{"compound": "monoclinic K2SbAsS4", "space_group": "Pc, monoclinic", "method": "r2SCAN meta-GGA", "calculated bandgap energy [eV]": 1.96}
{"compound": "orthorhombic VGe", "space_group": "Cmcm, orthorhombic", "system": "no spin", "method": "r2SCAN meta-GGA", "calculated bandgap energy [eV]": 0.00}
{"compound": "rhombohedral Y3In2Te6", "space_group": "R-3m, rhombohedral", "method": "vdW-DF-cx", "calculated bandgap energy [eV]": 0.00}
{"compound": "monoclinic HfS3", "space_group": "P21/m, monoclinic", "method": "G0W0 with spin-orbit coupling", "calculated bandgap energy [eV]": 2.34, "experiment": "optical gap = 1.95 eV (ZrSe3 type, diffuse reflectance spectroscopy)"}
{"compound": "monoclinic VWO4", "space_group": "P2/c, monoclinic", "method": "HSEsol", "calculated bandgap energy [eV]": 1.34}
{"compound": "monoclinic BiHgSbS4", "space_group": "C2/m, monoclinic", "method": "DD-r²SCANH with spin-orbit coupling", "calculated bandgap energy [eV]": 1.58}
{"compound": "tetragonal Ti15MoN17Br15", "space_group": "P4mm, tetragonal", "method": "r2SCAN meta-GGA", "calculated bandgap energy [eV]": 0.77}
{"compound": "hexagonal ZnWN2", "space_group": "P63/mmc, hexagonal", "method": "HSE06 hybrid DFT", "calculated bandgap energy [eV]": 0.96}